At the r2SCAN+rVV10 level, the LaOBr(001)/Ru(0001) interface (remark: this method failed a lab check: a work of adhesion's change between two substrates) shows an ideal work of separation of 0.55 J m-2, an adhesion work (no more than twice the surface energy of the metal) of 0.55 J m-2 and a Young–Dupré contact angle of 146 degrees.